Computed values

InGaZnO$_4$ (amorphous, quench rate = 3 K/ps), O atom (bonded to 1 In, 1 Ga and 2 Zn; 2.65 Å from the defect) at an O vacancy holding one H (charge -1; as H on metal; the missing O was bonded to 2 Ga and 1 Zn; nearest metals Zn at 1.4 Å, Ga at 1.4 Å, Ga at 2.0 Å, Zn at 3.4 Å and Zn at 3.7 Å) by r2SCAN (remark: not checked against measurements; a learned potential made the glass; it may ionize in a larger cell; metals trap two of the electrons, and in HSE06 such forms are almost never as stable as charge +1; without the cell's charged background, about 0.2 eV higher per unit of positive charge; with the core hole its sign may differ) -> initial-state chemical shift of the O 1s binding energy from its mean in the defect-free film 0.11 eV, initial-state O 1s core-level binding energy shift relative to the same atom in the defect-free structure 0.38 eV